DFT results

KZnAs (P63/mmc, hexagonal), gap: HSE06, wavelength: 800, thickness: 500 / r²SCAN+rVV10 with independent particles and HSE06's gap, at 800 nm / n at 800 nm 3.13 / birefringence at 800 nm 1.194